Calculations on GeSiC<sub>2</sub> [P6<sub>3</sub>mc] with PBEsol yield a ΔH<sub>f</sub> of 0.08 eV per atom.